## MoRu (P4/mmm), on the lattice of MoCu
DFT-LDA results
lowest optical phonon at the zone centre (negative if imaginary): 173.3 cm⁻¹

## Ca2CuO2Cl2 (calcium copper oxychloride) (No. 139), (001) biaxial strain, ε = +2%
DFT-LDA results
remark: doubtful
strain normal to the (001) plane: -1.935 %

## MoNbCo6 (P4/mmm)
DFT-LDA results
density of states within about 0.2 eV of the Fermi level: 1.001 states/eV per atom

## HfCrN2 (No. 164)
DFT (PBEsol) results
net magnetic moment: 0.58 μB/atom

## MgZn5S4Te2 (No. 156), (0001) biaxial strain, ε = +3%
DFT (PBEsol) results
volume: 23.5 Å³/atom

## Ge5C3 (No. 156), under 4 GPa
revTPSS results
calculated band gap: 0.00 eV

## trigonal Te (P3121), +1% biaxial strain in the (0001) plane
PBEsol+D3(BJ) results
lowest optical phonon at the zone centre (negative if imaginary): 82.97 cm⁻¹

## Sc2InP3 (No. 187)
MS2 results
density of states within about 0.2 eV of the Fermi level: 0.172 states/eV per atom